{"formula": "Ca7Cu17O24", "sg": "Pm", "xc": "r2SCAN meta-GGA", "b-axis hole effective mass [m0]": 0.42, "m* of holes at 5° from the normal to (001) [m0]": 13, "mh* (5° from a) [m0]": 38}